Computed values

[r²SCAN+rVV10//rev-vdW-DF2] reaction Al(N(CH3)2)2(iPr-amd)* → Al(N(CH3)2)2* + iPr-amd* on Al-terminated θ-CuAl2(001), iPr-amd: N,N'-diisopropylacetamidinate (remark: the same calculation in rev-vdW-DF2 missed its lab check; the surface itself rearranges; a much lower path may exist; DFT didn't follow the whole path): E_TS − E_IS, with the adsorbed reactant as initial state = 2.40 eV, TS energy vs. gas-phase reactant = -0.03 eV
[r²SCAN+rVV10//rev-vdW-DF2] bond-breaking step CH3OH* → CH3O* + hydrogen adatom on rhodium (111) with a preadsorbed CO density of 9.9 nm⁻², 1.01 nm² cell (remark: the same calculation in rev-vdW-DF2 missed its lab check on clean surfaces' barriers; the barrier may be too high, as the path starts above the reactants' lowest state; the slab's lower magnetic state isn't used): E_TS − E_IS, with the adsorbed reactant as initial state = 1.43 eV, E_a of the reverse step, with the products adsorbed apart as the reference = 1.09 eV, TS energy vs. gas-phase reactant = 0.44 eV, ΔE_TS relative to the clean surface (gas-phase reference for both) = 0.41 eV
[optB88-vdW//rev-vdW-DF2] I atom transfer from adsorbed TiI4 to the Si-terminated C54-TiSi2(111) surface, leaving TiI3* (remark: the same calculation in rev-vdW-DF2 missed its lab check; the saddle has no imaginary mode on a rigid slab; the saddle is mainly another motion than the bond's breaking): E_TS − E_IS, with the adsorbed reactant as initial state = 0.02 eV, TS energy vs. gas-phase reactant = -1.42 eV
[optB88-vdW//rev-vdW-DF2] scission of surface-bound CHCO into surface-bound CH and CO on Ru(0001) (remark: the same calculation in rev-vdW-DF2 missed its lab check): E_TS − E_IS, with the adsorbed reactant as initial state = 0.34 eV